transition-state theory on optB88-vdW//r2SCAN+rVV10 predicts that the reaction Ta(NtBu)(NMe2)3 → C10H26N4Ta* + H* (by C-H scission; Ta(NtBu)(NMe2)3 = (tert-butylimido)tris(dimethylamido)tantalum) at a full inhibitor layer of butanethiol (bound by BuSH → C4H9S* + ½ H2; 6.1 per nm²) on bare copper(111) (1.48 nm² cell, gas at 10 Pa) (remark: not checked against measurements; a surface atom is drawn up, over an unknown barrier; from a constrained structure, not a true saddle; the final products' energy is unknown; with estimated vibrations) has a log10 of the net rate per site in s⁻¹, ignoring competing reactions (150 °C) of -39.1, a log10 of the net rate per site in s⁻¹, ignoring competing reactions (250 °C) of -32.6 and a log10 of the net rate per site in s⁻¹, ignoring competing reactions (350 °C) of -28.1. optB88-vdW//r2SCAN+rVV10 gives bis(ethylcyclopentadienyl)ruthenium adsorbed on a full inhibitor layer of p-toluidine (bound by toluidine → C7H8N* + ½ H2; 5.6 per nm²), less one molecule per cell, on bare TiN(100) (1.78 nm² cell) (remark: not checked against measurements) a molecular adsorption energy (negative if bound) of -0.95 eV. r2SCAN+rVV10 gives the reaction O-H* + ZrCl4 → O-ZrCl3* + HCl at a full inhibitor layer of aniline (bound by aniline + OH* → C6H6N* + H2O; 4.2 per nm²), less one molecule per cell, on OH-terminated amorphous HfO$_{2}$ (6.7 OH nm⁻²) (1.19 nm² cell) (remark: one patch of a glass that a learned potential made) a Bader charge of the reacting H atom at the transition state of 0.39 e, a Bader charge of the reacting Zr atom at the transition state of 2.51 e and a Bader charge of the reacting Cl atom at the transition state of -0.39 e. transition-state theory on optB88-vdW//r2SCAN+rVV10 predicts that bis(cyclopentadienyl)nickel adsorbed on a full inhibitor layer of aniline (bound by aniline → C6H6N* + ½ H2; 1.9 per nm²) on bare ruthenium(0001) (1.57 nm² cell, gas at 10 Pa) (remark: not checked against measurements; with estimated vibrations) has a log10 of the equilibrium fractional coverage by the intact molecule, ignoring reactions (250 °C) of -4.4. optB88-vdW//r2SCAN+rVV10 predicts that tetrakis(dimethylamido)hafnium adsorbed on a full inhibitor layer of octylphosphonic acid (bound by OctPO3H2 + OH* → PC8H18O3* + H2O; 4.1 per nm²) on amorphous SiO2 with 4.1 OH per nm² (1.45 nm² cell) (remark: not checked against measurements; one patch of a glass that a learned potential made; the slab has a lower form) has a molecular adsorption energy (negative if bound) of -1.10 eV. transition-state theory on r2SCAN+rVV10 gives the reaction Hf(NMe2)4 → Hf(NMe2)3* + NMe2* (Hf(NMe2)4 = tetrakis(dimethylamido)hafnium) at a full inhibitor layer of diethyl disulfide (bound by Et2S2 → 2 C2H5S*; 2.7 per nm²) on bare tungsten(110) (1.48 nm² cell, gas at 10 Pa) (remark: not checked against measurements; from a constrained structure, not a true saddle; the inhibitors move aside, over an unknown barrier; the top is only an upper limit; the top may be a constrained point on the way into the layer; with estimated vibrations) a log10 of the prefactor of the reaction from the adsorbed state in s⁻¹ (250 °C) of 8.5. optB88-vdW//r2SCAN+rVV10 gives the reaction Ru(Et-chd)* + H2 → RuH(Et-chd·H)* on amorphous Ta2O5 with 4.7 OH per nm², carrying the product of Ru(PhEt)(Et-chd) → RuC8H12* + C8H10* (and then C8H10 leaves to the gas) (1.27 nm² cell) (remark: not checked against measurements; a barrierless path may exist; a lower path may exist; includes a rearrangement of the surface; one patch of a glass that a learned potential made; the precursor's own reaction is doubtful; the slab has a lower form) an activation barrier (from the adsorbed state) of 0.81 eV. optB88-vdW//r2SCAN+rVV10 predicts that the reaction Ru(acac)2(CO)2 → Ru(acac)2(CO)* + CO (Ru(acac)2(CO)2 = bis(acetylacetonato)dicarbonylruthenium) on hydroxylated monoclinic ZrO$_{2}$(-111) with 4.5 bridging OH nm⁻² (1.33 nm² cell) (remark: r2SCAN+rVV10 missed its lab check on barriers) has a transition-state energy (relative to the separated reactants) of 0.55 eV. r2SCAN+rVV10 predicts that MoF6 adsorbed on a full inhibitor layer of acetic acid (bound by AcOH → C2H3O* + O* + ½ H2; 3.9 per nm²) on bare molybdenum(110) (1.54 nm² cell) (remark: not checked against measurements; the adsorbed precursor is ionized, so this holds only at about one per cell) has a molecular adsorption energy (negative if bound) of -1.28 eV. transition-state theory on optB88-vdW//r2SCAN+rVV10 gives the reaction O-H* + MoO2(acac)2 → O-MoO2(acac)* + Hacac (MoO2(acac)2 = bis(acetylacetonato)dioxomolybdenum) at a full inhibitor layer of bis(dimethylamino)dimethylsilane (bound by SiMe2(NMe2)2 + H* → SiC4H12N* + C2H7N; 1.8 per nm²) on OH-terminated amorphous Al$_{2}$O$_{3}$ (7.2 OH nm⁻²) (1.11 nm² cell, gas at 10 Pa) (remark: not checked against measurements; a higher saddle may lie on the way; an unconfirmed saddle; one patch of a glass that a learned potential made; the slab has a lower form; with estimated vibrations) a log10 of the reverse rate constant in s⁻¹ (250 °C) of -1.4 and a log10 of the reaction probability per collision (250 °C) of -7.3. transition-state theory on optB88-vdW//r2SCAN+rVV10 predicts that tricarbonyl(cycloheptatriene)molybdenum adsorbed on bare cobalt(0001) (0.84 nm² cell, gas at 10 Pa) (remark: not checked against measurements) has a log10 of the equilibrium fractional coverage by the intact molecule, ignoring reactions (250 °C) of 0.0. transition-state theory on rev-vdW-DF2//r2SCAN+rVV10 predicts that the reaction Ru(tmm)(CO)3 → Ru(tmm)(CO)2* + CO (Ru(tmm)(CO)3 = tricarbonyl(trimethylenemethane)ruthenium) on (0001) face of beta-Si$_{3}$N$_{4}$ with a mixed termination of 6.0 Cl and 6.0 NH per square nanometre (1.50 nm² cell, gas at 10 Pa) (remark: this method missed its lab check on sticking probabilities) has a log10 of the net rate per site in s⁻¹, ignoring competing reactions (150 °C) of -18.0, a log10 of the net rate per site in s⁻¹, ignoring competing reactions (250 °C) of -14.4, a log10 of the net rate per site in s⁻¹, ignoring competing reactions (350 °C) of -12.0 and a log10 of the net rate per site in s⁻¹, ignoring competing reactions (450 °C) of -10.1.